## La-Y-Sc compound La4Y4Sc in #139
HSE06 hybrid DFT results
theoretical band gap: 0.00 eV

## yttrium niobium oxide Y5Nb2O12 in #12
DFT (PBEsol) results
theoretical band gap: 0.00 eV

## Zr-Ru-Rh compound Zr3RuRh2 in #164, (10-10)-oriented surface, 8.0 Å thin film
HSE06 hybrid DFT results
theoretical band gap: 0.00 eV

## tungsten molybdenum rhenium sulfide WMo3ReS10 in #8, 2D form, 2-layer stack
HISS results
theoretical band gap: 0.00 eV

## Zr4NiCu in I422, (100) surface, 13.1 Å film
HISS results
theoretical band gap: 0.00 eV

## vanadium molybdenum oxide V2MoO6 in #136, (001)-oriented surface, 4.1 Å thin film
DFT (PBEsol) results
theoretical band gap: 0.00 eV

## Sc-Co-Cu compound Sc3CoCu2 in #65, (010)-oriented surface, 6.7 Å thin film
HSE12s results
theoretical band gap: 0.00 eV

## Rh4InSe8 in F-43m, (001) surface, 5.3 Å film
HSE06 hybrid DFT results
theoretical band gap: 0.00 eV

## alpha-Ga2O3 in R-3c
LAK results
theoretical band gap: 3.79 eV
experiment: band gap 5.1 eV (α, corundum)

## Ca-Pd-In-Sn compound Ca2Pd4InSn in #164, (10-10)-oriented surface, 7.9 Å thin film
rMS-RPBEl results
theoretical band gap: 0.00 eV

## TiSbP3 in #6
HSE06 hybrid DFT results
theoretical band gap: 0.00 eV

## manganese(II) nitride (Mn3N2) in #167
MS-B86bl results
theoretical band gap: 0.00 eV

## WSTe in Pmma
HSE12 results
theoretical band gap: 1.47 eV

## Ti-Cr-Ag compound Ti2CrAg in #123, (110)-oriented surface, 4.3 Å thin film
MS0 results
theoretical band gap: 0.00 eV

## Sr4Pb4S4Te3Se in #160
HSE06 hybrid DFT results
theoretical band gap: 2.28 eV

## Co2Ge in Pnma, (100) surface, 9.9 Å film
r²SCAN+rVV10 results
theoretical band gap: 0.00 eV
experiment: bulk Co2Ge (hexagonal, P63/mmc): band gap 0 eV (metallic, no gap)